DFT results

crystal; symmetry; method; reflectivity (450 nm) [%]; reflectivity (550 nm) [%]; reflectivity (633 nm) [%]; reflectivity (650 nm) [%]
Mg6Pt5Ga; Immm; r²SCAN; 58; 64; 67; 68